DFT results

compound, system, functional, remark, result
"H2S adsorbed on chlorinated α-Al2O3(0001), with 5.1 terminal Cl and 5.1 bridging OH per nm²", "coverage 0.73 per nm², intact", r2SCAN+rVV10, not checked against measurements, adsorption energy (negative if bound) -0.40 eV
"H-adsorbed a-InGaZnO4 (surface density 3.4 H nm⁻², no preadsorbed species)", "reaction H(g) → H(surface), 1.16 nm² cell", RPBE//r2SCAN+rVV10, "not checked against measurements; a rebuilt layer, which a real surface needn't reach; one patch of a glass that a learned potential made", average ΔE of reaction over the coverage range from zero to the present coverage -2.99 eV
"acetic acid adsorbed on bare α-quartz SiO2(0001), closed by siloxane bridges", "coverage 0.70 per nm², intact", r2SCAN+rVV10, not checked against measurements, adsorption energy (negative if bound) -0.37 eV
tetragonal HfO2, Sn on the Hf site (SnHf), G0W0 from r2SCAN + r2SCAN relaxation energies, the host's gap may be too narrow; the carriers probably lie mostly on the host's atoms; not converged with the cell's size; not checked against measurements, (0/2-) transition level above the valence band 4.42 eV
slab of Si(110) whose top-layer atoms are each capped with one F, "etch step (*Si)(*SiF)SiF2 + HF(g) → (*Si)SiF3 + *SiHF (HF breaking the Si-Si chain bond; once the site has reacted with 1 F2), 1.25 nm² cell", HSE06-D3(BJ)//r2SCAN+rVV10, "its k-points omit Γ, so the gap may be too wide", "calculated band gap of the thin slab before the reaction step, including surface states 2.45 eV; vacuum-referenced highest occupied eigenvalue of the slab prior to the step -7.45 eV; vacuum-aligned LUMO level of the starting slab -4.99 eV; calculated transition-state bandgap of the thin slab with surface states 2.45 eV; calculated gap between the highest occupied and lowest unoccupied levels of the thin slab with adsorbed products, including surface states 2.43 eV"
rutile GeO2, "Al on the Ge site (AlGe), charge -1, atom: Ge with 6 O at 1.85 to 1.91 Å, 2.8 Å from the defect", PBEsol ΔSCF on r2SCAN geometries, such values missed their lab check, Ge 2p binding energy shift with respect to the pristine bulk -0.41 eV
reaction Mo((CH3)3CN)2(N(CH3)2)2* → Mo((CH3)3CN)2(N(CH3)2)* + N(CH3)2* on Mo(110), -, optB88-vdW//rev-vdW-DF2, this method puts whole depositions too far uphill, ΔEr (each adsorbed species calculated separately) -0.97 eV